Simulation summary

Crystal & Symmetry & Theory & Cell volume per atom [Å³/atom] \\
\hline
AlOsRe₄V₃W & I4/mmm & r²SCAN & 14.1 \\